Within BEEF-vdW, Zr substituting for La in MgLaSn (P-62m) (1 in 9) is found to have a near-Fermi-level density of states (DOS, window half-width ≈ 0.4 eV) of 0.787 states/eV per atom.
Within r²SCAN-L, a silver-on-manganese substitution (Ag(Mn)) in Heusler MnCo2Sn (with 12.5% silver) is found to have a near-Fermi-level density of states (DOS, window half-width ≈ 0.4 eV) of 0.495 states/eV per atom, a spin polarisation near the Fermi level of 18.37 %, a total magnetization of the cell of 37.57 μ_B and a maximum site-projected spin moment of 3.313 μ_B.
Mg6In2Ga (P-62m) was studied in r²SCAN (remark: doubtful), where its near-Fermi-level density of states (DOS, window half-width ≈ 0.4 eV) equals 0.289 states/eV per atom.
A lead-on-silicon substitution (Pb(Si)) (site 8 of 8) in Si4CGe3 (Pmm2) (with 6.25% lead) was studied in HSE06, where its near-Fermi-level density of states (DOS, window half-width ≈ 0.4 eV) equals 0.060 states/eV per atom.